Simulation summary

We ran r2SCAN meta-GGA on V$_{\mathrm{O}}^{0}$ in SnZrO$_4$ (No. 13) and found that its change in net spin moment caused by a single vacancy is 0.00 μ_B.